Calculated properties

According to rev-vdW-DF2, the reaction MoF5* → MoF4* + F* on Mo(110) precovered with 10.7 NH per nm² (1.12 nm² cell) (remark: the barrier may be too high, as the path starts above the reactants' lowest state; the saddle has no imaginary mode on a rigid slab; the layer rearranges into a higher form than its reference, and a lower one may exist) has a stretched Mo-F bond length in the TS geometry (bond breaking) of 3.01 Å, a total net Bader charge of the adsorbed species in the TS geometry of -1.47 e and a ZPE difference between transition state and initial state of -0.01 eV.